DFT results

Crystal; Symmetry; Method; Remark; Total magnetic moment per atom [μB per atom]
Ge6 Mn6 Nd1; P6/mmm; r2SCAN; "4f moments left out; the magnetic order is undecided"; 0.00
As4 Er1 Sb1 Sc4; I4/m; r2SCAN; 4f moments left out; 0.00
cubic antiperovskite Sr3GeO; Pm-3m; r²SCAN+rVV10; -; 0.00
Ba3 C2 N4; P-3m1; r²SCAN+rVV10; -; 0.00
HoPdSb; Pnma; r2SCAN; 4f moments left out; 0.00
Bi2 Mg5 Se2; I-42d; r²SCAN+rVV10; -; 0.00
Ga4 Re24 Ta1; I-43m; r2SCAN; -; 0.00
Be3 C3 Sc2; P63/mcm; r2SCAN; -; 0.00
O6 Sn2 Ti1; Cmm2; HSE06; -; 0.00
Cu1 Li1 Mg1 S2 Se2 Si1; P-421m; r2SCAN; -; 0.00
F1 Ge1 Nd1 Ru1; P4/nmm; r2SCAN; 4f moments left out; 0.00
Hg4 O25 Ta4 Ti6; P-1; r²SCANh; -; 0.00
Ge2ON2; Imm2; r²SCAN+rVV10; -; 0.00
Al1 Be1 Mg1 P5 Si2; P1; HSE06; -; 0.00
O8 Rb3 W2; P-1; r2SCAN; -; 0.00
B3 Fe1; Pmm2; r2SCAN; -; 0.03
Zn2GaAsS2; Imm2; r2SCAN; -; 0.00
Bi1 Ca4 In1; Pmc21; r²SCAN+rVV10; -; 0.00
ordered Sr2Ca3O13P3; P-1; r2SCAN; -; 0.00
S1 Ta2; P4/ncc; r²SCAN+rVV10; -; 0.00
Ba2Ru2Cu4P5; I4/mmm; r2SCAN; -; 0.00
PdTa2O7; C2/c; r2SCAN; -; 0.00
Hf2Ti4N5; C2/m; r2SCAN; -; 0.00
Bi2 Mg6 O9; P-1; r2SCAN; -; 0.00